[EAM (force field)] Al6CuAg in P4/mmm: compression modulus = 104 GPa
[optB88-vdW] Ga4AgZnRh6 in I4/mmm (remark: doubtful: it includes the strain energy of another functional's geometry): heat of formation = -0.4 eV/atom